Simulation summary

Crystal; Space group; System; Functional; r_min(Br–Y), charge state q = -4 [Å]; off-center displacement of Br (charge state -4) [Å]
orthorhombic YF3; Pnma; Br on F's site, on the 4c site with 3 Y + 8 F neighbours at a mean 2.63 Å; HSE06 hybrid DFT; 2.69; 0.36